According to DFT-LDA, ordered Mg0.4Hg0.2Zn0.4Te [R3m, No. 160] has a volume of 30 Å³/atom.

According to optB88-vdW, NbAg2LiSe3S [Cm, No. 8] has a volume of 29 Å³/atom.

According to HSE, CaH4Se2Br2 [C2/m, No. 12] has a volume of 25 Å³/atom.

According to TM, Al3BP3Sb [P3m1, No. 156] (P = 2 GPa) has a volume of 19 Å³/atom.

According to PET-MAD-S 1.6 (machine-learned potential), the Zn-Y compound ZnY2 [P4/mmm, No. 123] has a volume of 26 Å³/atom.

At the SevenNet-0 (machine-learned potential) level, ordered NaGaS0.5Se1.5 [C2, No. 5] shows a volume of 26 Å³/atom.

At the rev-vdW-DF2 level, calcium bismuth antimonide (Ca2BiSb2) [Immm, No. 71] (biaxially strained by +1.2% in the (100) plane) shows a volume of 32 Å³/atom.

According to r²SCAN, the Au-Al compound Au2Al [Fm-3m, No. 225] has a volume of 18 Å³/atom.

At the HSE level, ordered In0.5Al0.5P0.25As0.75 [R3m, No. 160] shows a volume of 25 Å³/atom.

According to SG4, Ba2HfS2Se2 [I4/mmm] (+2.4% biaxial strain in the (001) plane) has a volume of 29 Å³/atom.

At the DFT-LDA level, Rb2H2S [C2/c, No. 15] shows a volume of 21 Å³/atom.

According to GGA-PBEsol, ordered Sn0.5Ge0.5 [Pmna, No. 53] (+1% [010] uniaxial strain) has a volume of 29 Å³/atom.

At the CHGNet 0.3.0 (machine-learned potential) level, Rb2TeCl4I2 [I4/mmm, No. 139] (P = 4.5 GPa) shows a volume of 29 Å³/atom.

At the HISS level, the Ti-V-Pd compound Ti4VPd3 [P4/mmm, No. 123] shows a volume of 15 Å³/atom.

At the GGA-PBEsol level, the Ta-W-Ru-Rh compound TaWRu4Rh2 [P4/mmm, No. 123] shows a volume of 14 Å³/atom.

According to r²SCAN, PbSi2Ge [Cm] has a volume of 25 Å³/atom.